| compound | case | method | remark | diffusion barrier [eV] |
|---|---|---|---|---|
| excess fluorine atom in a-Ta₃₆Si₁₄N₅₀ | mean over sampled cells, zero-point vibrations neglected | RPBE on rescaled r2SCAN geometries | not checked against measurements; a cell of the glass isn't fully settled; the settled glass's own saddles weren't calculated, which makes the barrier unsure; a most stable site has a host atom moved to another place, and a lower one may have been missed; for H in metallic glasses such barriers are mostly above the measured ones; a learned potential made the glass | 2.61 |
| excess carbon atom in a-Ru₇₂B₂₈ | in one cell, at the highest saddle of the easiest endless path, with nearby atoms Ru 1.92, Ru 1.96, Ru 2.01, Ru 2.03, Ru 2.05 Å away, without zero-point energy | PBEsol on rescaled r2SCAN geometries | not checked against measurements; a site's energy may be too low, if the glass itself settled; a most stable site has a host atom moved to another place, and a lower one may have been missed; for H in metallic glasses such barriers are mostly above the measured ones; a learned potential made the glass | 2.04 |